First-principles data

Task: estimate the MACE-MPA-0 (machine-learned potential) result for Sr2Ag4Ga2SnSi (C2) (remark: doubtful: the cell and its end members may not have kept one structure).
Answer: energy of mixing ΔE_mix (reference states: SrAg2GaSn and SrAg2GaSi, both in space group Imm2) -2.402 meV per atom